Calculated properties

Within r2SCAN (VASP, relaxed), the Si<sub>0.5</sub>Ge<sub>0.5</sub>/amorphous Ti<sub>0.62</sub>(Si,Ge)0.38 interface (sample 3) with Ga in place of Si at site 1 of layer 2 (neighboring atoms: 1 Ge and 3 Si) is found to have a segregation energy from the bulk of -0.301 eV, a shift of the electron barrier of 0.112 eV and a volume added by the dopant of 0.528 Å³.
Within PET-MAD (a learned potential), the H jump between two O neighbors of Si⁴⁺ at a thick (001) Si/SiO<sub>2</sub> interface (structure D, charge state +1, around site 16, Si-O-Si = 131° and 139°) is found to have a formation energy relative to the atom in crystalline Si and a host with the same charge of -0.368 eV and an energy change in the hop of 0.571 eV.
Sn_Si at the a-Ti<sub>0.33</sub>(Si,Ge)0.67/Si<sub>0.5</sub>Ge<sub>0.5</sub> interface (sample 3, plane 4, site 2, coordinated by 4 Si) was studied in r2SCAN (VASP, relaxed, force limit: 0.01, spin orbit: False), where its segregation energy from the bulk equals 0.103 eV, its shift of the electron barrier equals -0.0229 eV and its volume added by the dopant equals 7.41 Å³.
Within OrbMol (a learned potential, on PBE0 structures), the insertion SiF(OH) + H<sub>3</sub>Sn–NH<sub>2</sub> → H<sub>3</sub>Sn–SiF(OH)–NH<sub>2</sub> is found to have a binding energy of the complex of 76.09 kJ/mol, an insertion barrier of -45.23 kJ/mol and a reaction energy of -206.11 kJ/mol.
Sn substituting for Si in plane 3 (site 1, 4 Si neighbors) at the a-Ti<sub>0.50</sub>Si<sub>0.50</sub>/Si interface, sample 11 was studied in r²SCAN, where its volume added by the dopant equals 7.40 Å³, its energy left once the dopant is taken out equals -6e-05 eV and its volume change left once the dopant is taken out, in size equals 0.084 Å³.
oxygen on Pd(111) at -3% strain was studied in r2SCAN (VASP), where its O adsorption energy at 1/4 ML equals -1.20 eV and its change in work function at 1/4 ML equals 0.45 eV.
the Ru (10-11) GB with a vacancy at the open site (2× supercell) was studied in LDA (Quantum ESPRESSO, on a learned potential's structure), where its segregation energy per defect equals 0.145 eV and its boundary energy equals 2.69 J/m².
Within r2SCAN (VASP), oxygen on a monolayer of Fe on Ni on Fe(110) at -3% strain is found to have a O adsorption energy at 1/4 ML of -3.45 eV, a O adsorption energy from 1/4 to 1/2 ML of -1.90 eV, a O adsorption energy from 1/2 to 1 ML of -1.05 eV, a change in work function at 1/4 ML of 0.39 eV and a upright O vibration at 1/4 ML of 490 cm⁻¹.
B substituting for Si in plane 4 (site 1, 4 Si neighbors) at the a-Ti<sub>0.50</sub>Si<sub>0.50</sub>/Si interface, sample 11 was studied in PET-MAD (a learned potential, unrelaxed), where its segregation energy from the bulk equals -0.472 eV.
Within r²SCAN, P for Si in plane 2 (site 2, with 3 Ge and 1 Si as neighbours) at a contact of amorphous Ti0.50(Si,Ge)0.50 on Si0.5Ge0.5, sample 11 is found to have a volume added by the dopant of -0.573 Å³, an energy left once the dopant is taken out of 0.0013 eV and a volume change left once the dopant is taken out, in size of 0.019 Å³.
a (11-23) Ru GB with O solute in interstitial void 1 was studied in LDA (CP2K, unrelaxed, basis: double-ζ polarised), where its specific resistance equals 0.6681 fΩ m².
Within r2SCAN (VASP, relaxed), S in a void of the film (site 1, with 6 Si as neighbours) at a contact of amorphous Ti0.50Si0.50 on Si, wide sample 9 is found to have a segregation energy from the bulk of -1.57 eV, a shift of the electron barrier of -0.085 eV and a volume added by the dopant of 5.60 Å³.
Within r2SCAN (VASP, on a learned potential's structure, mesh ang: 32), a Σ5(310) GB in Cu with interstitial S at site 1 is found to have a segregation energy per defect of -0.721 eV.
Within PET-MAD (a learned potential, repeats: 2x2x1), Ge diffusion via the O–Ge–O path, with Ge substituted for Si⁴⁺, at the +1.0%-strained SiO<sub>2</sub>/Si(001) interface (model A, hop around site 1, ∠Si–O–Si = 118° and 132°) is found to have a formation energy relative to the atom in crystalline Si of 3.04 eV and an energy change in the hop of -0.643 eV.
Within PET-MAD (a learned potential), O/Ti(0001) at -4.8% strain is found to have a O adsorption energy at 1/4 ML of -6.80 eV, a O adsorption energy from 1/4 to 1/2 ML of -6.72 eV, a O adsorption energy from 1/2 to 1 ML of -5.96 eV and a upright O vibration at 1/4 ML of 505 cm⁻¹.
Within a tunnelling model on r2SCAN (VASP, unrelaxed), substitutional In at Ge site 17, coordinated by 5 Ti, 1 Ge and 3 Si, on the film side of the a-Ti<sub>0.50</sub>(Si,Ge)0.50/Si<sub>0.5</sub>Ge<sub>0.5</sub> interface (wide sample 3) is found to have a log10 of the contact resistivity in Ω cm² of -9.03.
O adsorbed on monolayer Cu on Ru(0001) was studied in BEEF-vdW (VASP), where its O adsorption energy at 1/4 ML equals -1.66 eV, its O adsorption energy from 1/4 to 1/2 ML equals -0.567 eV, its change in work function at 1/4 ML equals 1.08 eV and its upright O vibration at 1/4 ML equals 409 cm⁻¹.
a Σ = 3 (111) boundary in copper with one atom removed from its spacious site and another from its crowded site (4-fold cell) was studied in r2SCAN (our DFT code, relaxing), where its segregation energy per defect equals -0.137 eV, its excess volume equals 0.818 Å and its specific resistance equals 0.3227 fΩ m².
Sb_Si in the film at the a-Ti<sub>0.50</sub>(Si,Ge)0.50/Si<sub>0.5</sub>Ge<sub>0.5</sub> interface (sample 21, site 2, neighbors: 4 Ti, 2 Ge, 1 Si) was studied in r2SCAN (VASP, relaxed), where its segregation energy from the bulk equals -1.28 eV, its shift of the electron barrier equals 0.213 eV and its volume added by the dopant equals 6.80 Å³.
Within PET-MAD (a learned potential), the platinum (111) surface with adsorbed O from an O<sub>2</sub> exposure of 300 × 10⁻⁶ Torr·s at 250 K is found to have an adsorption energy of the last O atoms of -0.794 eV and a mean O adsorption energy of -1.48 eV.
the Si(001)/SiO<sub>2</sub> interfacial Ge hop (path Si(0)-C-O, Si(2+) replaced by C, model B, entry #12, Si-Si 2.34 Å, Si-O-Si 138 deg, strain +4.0%) was studied in r2SCAN (CP2K, on a learned potential's structure), where its formation energy relative to the atom in crystalline Si equals 2.54 eV and its energy change in the hop equals -2.87 eV.
Within a tunnelling model on HSE06 + SOC (our DFT code), Sb for Si in plane 4 (site 1, with 4 Si as neighbours) at a contact of amorphous Pt0.50Si0.50 on Si, sample 1 is found to have a log10 of the contact resistivity in Ω cm² of -9.38.
Within LDA (Quantum ESPRESSO, on a learned potential's structure), a (10-11) grain boundary in Ru with B in hole 1 and B in hole 3 is found to have a segregation energy per defect of -1.36 eV.
Within BEEF-vdW (Quantum ESPRESSO, free layers: 2, layers: 4), O/Rh(111) at +2% strain is found to have a O adsorption energy at 1/4 ML of -2.02 eV and a upright O vibration at 1/4 ML of 424 cm⁻¹.